{"formula": "cubic CaMg3", "sg": "Fm-3m", "xc": "r2SCAN", "remark": "without LO-TO splitting", "maximum zone-center phonon frequency (no LO-TO splitting) [cm⁻¹]": 238}
{"formula": "cubic NiAuTe", "sg": "F-43m", "xc": "MACE-MPA-0 (machine-learned potential)", "remark": "without LO-TO splitting", "maximum zone-center phonon frequency (no LO-TO splitting) [cm⁻¹]": 150}
{"formula": "hexagonal Mg3IrGa3Ge2", "sg": "P-62m", "xc": "MACE-MPA-0 (machine-learned potential)", "remark": "without LO-TO splitting", "maximum zone-center phonon frequency (no LO-TO splitting) [cm⁻¹]": 195}
{"formula": "tetragonal CsKRb2Na4Te4", "sg": "I4mm", "xc": "PBEsol", "remark": "without LO-TO splitting", "maximum zone-center phonon frequency (no LO-TO splitting) [cm⁻¹]": 188}